DFT-PBE run on cubic WO3, (001) plane strained biaxially by +0.5% finished: lowest ω_opt(Γ) (< 0 if imaginary) = -302.4 cm-1
DFT-PBE run on trigonal Hg4S2SeTe (space group P3m1) finished: lowest ω_opt(Γ) (< 0 if imaginary) = 13.15 cm-1
DFT-PBEsol run on trigonal scandium indium nitride (ScIn3N4) (space group P3m1) finished: lowest ω_opt(Γ) (< 0 if imaginary) = 65.16 cm-1
GFN1-xTB (tight binding) run on rhombohedral Co4GeSi3 (space group R3), pressurized to 4 GPa finished: lowest ω_opt(Γ) (< 0 if imaginary) = 148.7 cm-1
MACE-MPA-0 (machine-learned potential) run on Cu2O (space group Pn-3m), +2.4% biaxial strain in the (001) plane finished: lowest ω_opt(Γ) (< 0 if imaginary) = 51.23 cm-1
PET-OMAD-S+D3(BJ) (machine-learned potential) run on Sb2Te3, ultrathin sheet, in-plane εxx = εyy = +0.5% finished: lowest ω_opt(Γ) (< 0 if imaginary) = 46.98 cm-1
SevenNet-0+D3(BJ) (machine-learned potential) run on tetragonal copper silver chloride (CuAgCl2) (space group P-4m2) finished: lowest ω_opt(Γ) (< 0 if imaginary) = 28.52 cm-1
GFN1-xTB (tight binding) run on Nb4Se3 (space group R-3m) finished: lowest ω_opt(Γ) (< 0 if imaginary) = 30.43 cm-1